Calculated properties

Formula, Space group, Case, Method, Remark, Result
Nd₂Te₃, No. 62, absolute temperature 600 K, r2SCAN+rVV10, -, a-axis phonon thermal conductivity κph 0.99 W/(m K); LTC along the b-axis 1.3 W/(m K); lattice part of the thermal conductivity along c 0.82 W/(m K)
Bi₂AlCrO₆, No. 146, absolute temperature 600 K, r2SCAN+U, -, a-axis phonon thermal conductivity κph 2.4 W/(m K); LTC along the b-axis 2.4 W/(m K); lattice part of the thermal conductivity along c 2.5 W/(m K)
Ca₂ZrSe₄, No. 55, absolute temperature 300 K, r2SCAN+rVV10, -, lattice contribution to the thermal conductivity 1.5 W/(m K); lattice contribution to thermal conductivity in the isotopically pure limit 1.6 W/(m K); lattice thermal conductivity κL for 100 nm grains 1.3 W/(m K); thermal diffusivity due to phonons 1.0 mm²/s; heat capacity at constant volume (Cv) 1.54 MJ/(m³ K); specific-heat-weighted anharmonic phonon linewidth in percent of frequency 5.8
ZnBeSe₂, No. 156, absolute temperature 600 K, r²SCAN, -, a-axis phonon thermal conductivity κph 11 W/(m K); LTC along the b-axis 11 W/(m K); lattice part of the thermal conductivity along c 8.1 W/(m K)
BaC₄O₄, No. 140, absolute temperature 600 K, r²SCAN, -, a-axis phonon thermal conductivity κph 1.5 W/(m K); LTC along the b-axis 1.5 W/(m K); lattice part of the thermal conductivity along c 2.3 W/(m K)
ZnS, P3m1, at 600 K, r²SCAN, -, lattice contribution to the thermal conductivity 13 W/(m K); lattice contribution to thermal conductivity in the isotopically pure limit 14 W/(m K); lattice thermal conductivity κL for 100 nm grains 6.1 W/(m K); thermal diffusivity due to phonons 6.5 mm²/s; heat capacity at constant volume (Cv) 2.06 MJ/(m³ K); specific-heat-weighted anharmonic phonon linewidth in percent of frequency 4.0
AlNbO4, Pbcn, at 600 K, r²SCAN, -, lattice contribution to the thermal conductivity 3.5 W/(m K); lattice contribution to thermal conductivity in the isotopically pure limit 3.5 W/(m K); lattice thermal conductivity κL for 100 nm grains 3.3 W/(m K); thermal diffusivity due to phonons 0.94 mm²/s; heat capacity at constant volume (Cv) 3.74 MJ/(m³ K); specific-heat-weighted anharmonic phonon linewidth in percent of frequency 4.9
Mg₁₄CdZnO₁₆, No. 47, absolute temperature 300 K, r²SCAN, -, a-axis phonon thermal conductivity κph 18 W/(m K); LTC along the b-axis 16 W/(m K); lattice part of the thermal conductivity along c 15 W/(m K)
YbF3, Pnma, at 300 K, r²SCAN, -, lattice contribution to the thermal conductivity 4.3 W/(m K); lattice contribution to thermal conductivity in the isotopically pure limit 4.3 W/(m K); lattice thermal conductivity κL for 100 nm grains 3.4 W/(m K); thermal diffusivity due to phonons 1.4 mm²/s; heat capacity at constant volume (Cv) 3.03 MJ/(m³ K); specific-heat-weighted anharmonic phonon linewidth in percent of frequency 3.2
CdAsP, No. 24, absolute temperature 600 K, r²SCAN, -, lattice contribution to the thermal conductivity 2.0 W/(m K); lattice contribution to thermal conductivity in the isotopically pure limit 2.0 W/(m K); lattice thermal conductivity κL for 100 nm grains 1.4 W/(m K); thermal diffusivity due to phonons 1.2 mm²/s; heat capacity at constant volume (Cv) 1.70 MJ/(m³ K); specific-heat-weighted anharmonic phonon linewidth in percent of frequency 3.5
SrCaZnSbP, No. 36, absolute temperature 300 K, r2SCAN+rVV10, -, lattice contribution to the thermal conductivity 1.8 W/(m K); lattice contribution to thermal conductivity in the isotopically pure limit 1.8 W/(m K); lattice thermal conductivity κL for 100 nm grains 1.3 W/(m K); thermal diffusivity due to phonons 1.2 mm²/s; heat capacity at constant volume (Cv) 1.45 MJ/(m³ K); specific-heat-weighted anharmonic phonon linewidth in percent of frequency 2.1
SrScSi₄N₇, No. 186, absolute temperature 300 K, r²SCAN, -, a-axis phonon thermal conductivity κph 11 W/(m K); LTC along the b-axis 11 W/(m K); lattice part of the thermal conductivity along c 13 W/(m K)
Ge2S5, P-1, at 300 K, r2SCAN+rVV10, -, lattice contribution to the thermal conductivity 0.90 W/(m K); lattice contribution to thermal conductivity in the isotopically pure limit 0.91 W/(m K); lattice thermal conductivity κL for 100 nm grains 0.71 W/(m K); thermal diffusivity due to phonons 0.62 mm²/s; heat capacity at constant volume (Cv) 1.45 MJ/(m³ K); specific-heat-weighted anharmonic phonon linewidth in percent of frequency 1.7
Rb₂Co₃S₄, No. 72, absolute temperature 300 K, r²SCAN, -, lattice contribution to the thermal conductivity 2.0 W/(m K); lattice contribution to thermal conductivity in the isotopically pure limit 2.1 W/(m K); lattice thermal conductivity κL for 100 nm grains 1.6 W/(m K); thermal diffusivity due to phonons 1.2 mm²/s; heat capacity at constant volume (Cv) 1.69 MJ/(m³ K); specific-heat-weighted anharmonic phonon linewidth in percent of frequency 1.7
BaGa2Te4, P4/nbm, at 300 K, r2SCAN+rVV10, -, lattice contribution to the thermal conductivity 1.9 W/(m K); lattice contribution to thermal conductivity in the isotopically pure limit 1.9 W/(m K); lattice thermal conductivity κL for 100 nm grains 1.3 W/(m K); thermal diffusivity due to phonons 1.6 mm²/s; heat capacity at constant volume (Cv) 1.16 MJ/(m³ K); specific-heat-weighted anharmonic phonon linewidth in percent of frequency 1.3
NaSi, No. 15, absolute temperature 300 K, r²SCAN, -, a-axis phonon thermal conductivity κph 0.74 W/(m K); LTC along the b-axis 0.60 W/(m K); lattice part of the thermal conductivity along c 0.71 W/(m K)
BiCuNiS3, P212121, at 300 K, r²SCAN, -, a-axis phonon thermal conductivity κph 2.2 W/(m K); LTC along the b-axis 3.0 W/(m K); lattice part of the thermal conductivity along c 1.8 W/(m K)
Y2WO6, P2/c, at 300 K, r²SCAN, -, a-axis phonon thermal conductivity κph 4.4 W/(m K); LTC along the b-axis 5.7 W/(m K); lattice part of the thermal conductivity along c 4.2 W/(m K)
Ca7Mg2N6, C2/m, at 300 K, r²SCAN, -, lattice contribution to the thermal conductivity 2.3 W/(m K); lattice contribution to thermal conductivity in the isotopically pure limit 2.3 W/(m K); lattice thermal conductivity κL for 100 nm grains 2.0 W/(m K); thermal diffusivity due to phonons 1.1 mm²/s; heat capacity at constant volume (Cv) 2.14 MJ/(m³ K); specific-heat-weighted anharmonic phonon linewidth in percent of frequency 7.8
AuPO₄, No. 15, absolute temperature 300 K, r²SCAN, -, a-axis phonon thermal conductivity κph 17 W/(m K); LTC along the b-axis 5.5 W/(m K); lattice part of the thermal conductivity along c 14 W/(m K)
Sr2CaSnSe4, P2/m, at 600 K, r2SCAN+rVV10, -, lattice contribution to the thermal conductivity 1.2 W/(m K); lattice contribution to thermal conductivity in the isotopically pure limit 1.2 W/(m K); lattice thermal conductivity κL for 100 nm grains 1.1 W/(m K); thermal diffusivity due to phonons 0.86 mm²/s; heat capacity at constant volume (Cv) 1.44 MJ/(m³ K); specific-heat-weighted anharmonic phonon linewidth in percent of frequency 7.3
RbCuCl₃, No. 15, absolute temperature 300 K, r2SCAN+rVV10, -, a-axis phonon thermal conductivity κph 0.55 W/(m K); LTC along the b-axis 0.47 W/(m K); lattice part of the thermal conductivity along c 0.73 W/(m K)
Ti₂Ni₂AlSb, No. 122, absolute temperature 300 K, r²SCAN, -, a-axis phonon thermal conductivity κph 13 W/(m K); LTC along the b-axis 13 W/(m K); lattice part of the thermal conductivity along c 12 W/(m K)
Sr₂MgBiSb, No. 36, absolute temperature 300 K, r2SCAN+rVV10, -, a-axis phonon thermal conductivity κph 2.4 W/(m K); LTC along the b-axis 1.4 W/(m K); lattice part of the thermal conductivity along c 1.7 W/(m K)
CuHg2AlS4, I-4, at 300 K, r²SCAN, -, lattice contribution to the thermal conductivity 0.93 W/(m K); lattice contribution to thermal conductivity in the isotopically pure limit 0.93 W/(m K); lattice thermal conductivity κL for 100 nm grains 0.61 W/(m K); thermal diffusivity due to phonons 0.54 mm²/s; heat capacity at constant volume (Cv) 1.72 MJ/(m³ K); specific-heat-weighted anharmonic phonon linewidth in percent of frequency 4.6
ThTe₃, No. 11, absolute temperature 600 K, r2SCAN+rVV10, -, lattice contribution to the thermal conductivity 0.85 W/(m K); lattice contribution to thermal conductivity in the isotopically pure limit 0.85 W/(m K); lattice thermal conductivity κL for 100 nm grains 0.68 W/(m K); thermal diffusivity due to phonons 0.74 mm²/s; heat capacity at constant volume (Cv) 1.15 MJ/(m³ K); specific-heat-weighted anharmonic phonon linewidth in percent of frequency 4.2
NbP₂O₇, No. 4, absolute temperature 300 K, r²SCAN, -, a-axis phonon thermal conductivity κph 2.7 W/(m K); LTC along the b-axis 2.1 W/(m K); lattice part of the thermal conductivity along c 2.6 W/(m K)
Pr₂O₂Se, No. 164, absolute temperature 600 K, r²SCAN, -, a-axis phonon thermal conductivity κph 6.8 W/(m K); LTC along the b-axis 6.8 W/(m K); lattice part of the thermal conductivity along c 4.8 W/(m K)
KMgP, No. 129, absolute temperature 600 K, r²SCAN, -, a-axis phonon thermal conductivity κph 2.8 W/(m K); LTC along the b-axis 2.8 W/(m K); lattice part of the thermal conductivity along c 1.1 W/(m K)
DyAsSe, No. 62, absolute temperature 600 K, r²SCAN, "metallic, and in good metals electrons carry most of the heat; the lattice part leaves out scattering by electrons, so may be too high", lattice contribution to the thermal conductivity 2.8 W/(m K); lattice contribution to thermal conductivity in the isotopically pure limit 2.8 W/(m K); lattice thermal conductivity κL for 100 nm grains 2.4 W/(m K); thermal diffusivity due to phonons 1.5 mm²/s; heat capacity at constant volume (Cv) 1.85 MJ/(m³ K); specific-heat-weighted anharmonic phonon linewidth in percent of frequency 1.7
h-BN, P63/mmc, at 600 K, r2SCAN+rVV10, -, a-axis phonon thermal conductivity κph 190 W/(m K); LTC along the b-axis 190 W/(m K); lattice part of the thermal conductivity along c 3.9 W/(m K)
ErAsTe, No. 62, absolute temperature 600 K, r²SCAN, -, a-axis phonon thermal conductivity κph 2.0 W/(m K); LTC along the b-axis 2.9 W/(m K); lattice part of the thermal conductivity along c 1.5 W/(m K)